Boltzmann equation in PET-OMat, on a structure that the potential relaxed and DFT didn't predicts that CrFe3Si4 in R3 (temperature: 600) has a mean width of the phonons, as a share of their frequency, at 600 K by the Boltzmann equation in a learned potential of 1.54 %, a share of the lattice thermal conductivity that is tunnelling between modes at 600 K by the Boltzmann equation in a learned potential of 4.91 %, a share of the heat-carrying phonons' scattering that is by four-phonon collisions at 600 K by the Boltzmann equation in a learned potential of 6.0 % and a free path beyond which half of the heat is carried at 600 K by the Boltzmann equation in a learned potential of 19.7 nm.